DFT results

- rhombohedral Nb3TaCN3 in R3m, #160: MS2 density of states within about 0.2 eV of the Fermi level 0.406 states/eV per atom
- titanium nitride, uniaxial strain ε = +2% along [001]: SevenNet-l3i5 (machine-learned potential) lowest optical phonon at the zone centre (negative if imaginary) 432.4 cm⁻¹
- monoclinic intermetallic TiNbMo2 in C2/m, #12: PET-OMat-S (machine-learned potential) energy of formation -0.1 eV/atom
- monoclinic gallium aluminum phosphide (Ga2AlP3) in Cc, #9, uniaxial strain ε = +0.75% along [001]: GFN1-xTB (tight binding) energy relative to the unstrained cell 0.382 meV/atom, uniaxial stress, positive in tension 0.755 GPa